Calculated properties

tetragonal Pb₂FeMoO₆ (#123) | hybrid DFT (HSE06) (remark: doubtful) | maximum site-projected spin moment: 4.177 μB
VTe (Cmcm), -1.2% uniaxial strain along [100] | DFT (PBEsol) (remark: doubtful: the result may have an error that comes from the set-up or the analysis) | maximum site-projected spin moment: 1.922 μB
tetragonal Cs₂FeBrF₆ (#139), spins alternating (101) planes | N12-SX | maximum site-projected spin moment: 4.235 μB
tetragonal K₅CoSeO₂ (#123) | MS-PBEl | maximum site-projected spin moment: 1.785 μB
monoclinic VSi₄C₄Sn (#8), on the lattice of PbSi4C4Sn | DFT (PBEsol) | maximum site-projected spin moment: 0.837 μB
cubic Cs₃TbF₆ (#225) | PBEsol+U | maximum site-projected spin moment: 5.881 μB
rhombohedral NiPtF₆ (#148) | DFT (r2SCAN) | maximum site-projected spin moment: 1.729 μB
cubic Ra₂LaOsO₆ (#225), +2% biaxial strain in the (001) plane | DFT (r2SCAN) | maximum site-projected spin moment: 2.151 μB | median optical transition energy E_med: 7.338 eV | total energy per atom referenced to zero strain: 10.66 meV atom⁻¹ | ⟨σ∥⟩ (tension positive): 5.239 GPa
rhombohedral MgMnF₆ (#148), at 10 GPa | DFT (PBEsol) | maximum site-projected spin moment: 2.668 μB
cubic Ni₄SnSiO₈ (#216), spins parallel | DFT (LDA) | maximum site-projected spin moment: 1.509 μB
cubic NdVO₃ (#221) | DFT (PBEsol) (remark: doubtful) | maximum site-projected spin moment: 3.169 μB
monoclinic BaTi₂AlO₆ (#8), +1% uniaxial strain along [001] | DFT (r2SCAN) | maximum site-projected spin moment: 0.769 μB | total energy per atom referenced to zero strain: 0.969 meV atom⁻¹ | longitudinal stress in uniaxial tension (+) or compression (−): 3.053 GPa